Simulation summary

formula & system & method & remark & result \\
\hline
bare rutile TiO2(110) & surface Ti atom (bonded to 5 O, and to O of the adsorbate; 1.3 Å below the adsorbate-free surface's top heavy atom; one of 2 alike) beside reacted hexafluoroacetylacetone (enol) (split into C5HF6O2 (on Ti) and H (on O)), coverage 0.87 per nm² & PBEsol ΔSCF on r2SCAN+rVV10 geometries & its lab check passed, but had no case like this; its calibration, in a metal, may not carry over; other products may be lower; less sure, as electrons probably drifted into a level that the hole pulls down; less sure for a transition metal in a compound & BE(Ti 2p3/2) relative to E_vac of the surface prior to adsorption (single-line experimental calibration) 463.46 eV \\
hydroxyl-terminated wurtzite ZnO(0001) with bridging OH at a surface density of 5.6 nm⁻² & Ti atom (in C9H21O3Ti; bonded to 3 O, and to 2 O of the surface) of the adsorbed product of the step O-H* + Ti(OiPr)4 → O-Ti(OiPr)3* + iPrOH, at a coverage of 0.92/nm² & r2SCAN ΔSCF on r2SCAN+rVV10 geometries & its lab check passed, but had no case like this; the slab has an unscreened polarization field; the slab's own field lowers the top's lines by roughly 0.2 eV against the substrate's; its calibration, in a metal, may not carry over; the product may have lower forms; less sure for a transition metal in a compound & BE(Ti 2p3/2) relative to E_vac of the surface prior to adsorption (single-line experimental calibration) 459.55 eV \\
Ti(0001) (clean surface) & surface Ti atom (bonded to H and 9 Ti, and to N of the adsorbate; 0.1 Å above the adsorbate-free surface's top heavy atom) beside the adsorbed product of the step NH3 → NH2* + H* (NH3 dissociates at a bond to H), at a coverage of 0.84/nm² & r2SCAN ΔSCF on r2SCAN+rVV10 geometries & its lab check passed, but had no case like this; the product may have lower forms & binding energy of the Ti 2p3/2 photoemission line (zero at the Fermi level, calibrated using one measured line) 453.85 eV; E_B(Ti 2p3/2) − E_B(substrate Ti 2p3/2) 0.12 eV; Ti 2p3/2 initial-state shift vs. the substrate line 0.27 eV; final-state term of ΔE_B(Ti 2p3/2) relative to the substrate peak -0.15 eV \\
bare TiN(100) surface & surface Ti atom (bonded to 5 N, and to Br of the adsorbate; level with the adsorbate-free surface's top heavy atom; one of 4 alike) beside intact adsorbed SiBr4, at a coverage of 0.86/nm² & r2SCAN ΔSCF on r2SCAN+rVV10 geometries & its lab check passed, but had no case like this; partly dissociated, with a bond stretched by over 18%; its calibration, in a metal, may not carry over; at best metastable, as a reacted form is lower & binding energy of the Ti 2p3/2 photoemission line (zero at the Fermi level, calibrated using one measured line) 454.93 eV \\
TiN(001)/amorphous HfO2/TiN(001) & Ti atom (bonded to 5 N at 2.03 to 2.12 Å and 1 O at 2.21 Å; bonded to the added O; 4.2 Å into the electrode from the electrode's outer plane) at O on N's site (4.2 Å into the electrode from the electrode's outer plane) in a stack & LAK ΔSCF on r2SCAN geometries & atoms' shifts narrowly missed their lab check; one small model of the interface; the stack has a lower, rebuilt form & Ti 2p3/2 CEBE (zero at E_F, scale calibrated to one measured line) 454.97 eV; E_B(Ti 2p) − mean E_B(Ti 2p, defect-free electrode interior) -0.08 eV \\
pristine (-111) facet of m-ZrO2 & Ti atom (bonded to 4 Cl, and to O of the surface) of intact adsorbed TiCl4, at a coverage of 0.75/nm² & r2SCAN ΔSCF on r2SCAN+rVV10 geometries & its lab check passed, but had no case like this; its calibration, in a metal, may not carry over; less sure, as electrons probably drifted into a level that the hole pulls down; less sure for a transition metal in a compound & BE(Ti 2p3/2) relative to E_vac of the surface prior to adsorption (single-line experimental calibration) 463.20 eV \\
bare TiSi2 (001) substrate (C54 phase) & surface Ti atom (bonded to 8 Si, and to Cl of the adsorbate; 0.1 Å above the adsorbate-free surface's top heavy atom; one of 2 alike) beside intact adsorbed MoCl5, at a coverage of 0.64/nm² & PBEsol ΔSCF on r2SCAN+rVV10 geometries & its lab check passed, but had no case like this; the thin slab distorts; the surface is metastable, as it has a lower form; its calibration, in a metal, may not carry over; at best metastable, as a reacted form is lower & binding energy of the Ti 2p3/2 photoemission line (zero at the Fermi level, calibrated using one measured line) 453.97 eV \\
Ir(111) (clean surface) & Ti atom (in C4H12N2Ti; bonded to 2 N, and to 3 Ir of the surface) of the adsorbed product of the step Ti(NMe2)3* → Ti(NMe2)2* + NMe2* (earlier: Ti(NMe2)4 dissociates at its bond to NMe2), at a coverage of 0.98/nm² & PBEsol ΔSCF on r2SCAN+rVV10 geometries & its lab check passed, but had no case like this; its calibration, in a metal, may not carry over; the product may have lower forms; less sure for a transition metal in a compound & binding energy of the Ti 2p3/2 photoemission line (zero at the Fermi level, calibrated using one measured line) 454.51 eV \\